Calculated properties

1. low-density a-InGaZnO₄ (ρ = 5.53 g/cm³), O atom (bonded to 1 In, 2 Ga and 1 Zn at 1.83 to 2.46 Å), defect-free, quenched sample 6: r2SCAN with semicore states (remark: such values missed their lab check; a learned potential made the glass) nuclear quadrupole coupling constant C_Q of ¹⁷O 4.49 MHz